With optB86b-vdW, we obtain for Ce2HfO6 in P-3m1 (remark: doubtful: it includes the strain energy of another functional's geometry) a formation energy of -3.67 eV/atom.

With SevenNet-0 (machine-learned potential), we obtain for AgNi2Zr5 in P-4m2 a formation energy of -0.08 eV/atom.

Calculations on Ni2NpPb2 in I4/mmm with PET-OMat-S (machine-learned potential) yield a formation energy of 0.27 eV/atom.

With DFT (PBEsol), we obtain for Co3CuHf8 in C222 a formation energy of -0.25 eV/atom.

With LAK, we obtain for NbSi4TiZr2 in Pm (remark: doubtful: it includes the strain energy of another functional's geometry) a formation energy of -0.75 eV/atom.

With DFT (PBEsol), we obtain for Ga2N5Sc2Y in R3m a formation energy of -1.21 eV/atom.

With SevenNet-l3i5 (machine-learned potential), we obtain for PdY2Zn in P4/mmm a formation energy of -0.64 eV/atom.

Calculations on Se3SnTe3Zr2 in P3m1 with rev-vdW-DF2 yield a formation energy of -0.79 eV/atom.